{"formula": "wurtzite AlN", "sg": "P63mc, #186", "case": "pair made of a Ge atom occupying an Al lattice site and a Ti atom occupying an Al lattice site, charge +1, spin 1/2, about Cs symmetry, nucleus: Al with 4 N at 1.88 to 1.91 Å, 3.02 Å from the atom with the most spin", "xc": "DD-PBE0 on HSE06 geometries", "remark": "the isotropic part lacks core polarization", "isotropic ²⁷Al hyperfine coupling a [MHz]": 21.3, "axial ²⁷Al hyperfine coupling b (A∥ = a + 2b) [MHz]": 0.93}
{"formula": "θ-Al2O3", "case": "pair made of a F atom occupying an O lattice site and a N atom occupying an O lattice site, charge -1, spin 1/2, on the O site with 3 Al at a mean 1.83 Å and the O site with 4 Al at a mean 1.93 Å, about C1 symmetry, nucleus: Al with 4 O at 1.78 to 1.85 Å, 2.6 Å from the atom with the most spin", "xc": "DD-PBE0 on HSE06 geometries", "remark": "this charge is never the stable one; the isotropic part lacks core polarization", "isotropic ²⁷Al hyperfine coupling a [MHz]": 245, "axial ²⁷Al hyperfine coupling b (A∥ = a + 2b) [MHz]": 18.0}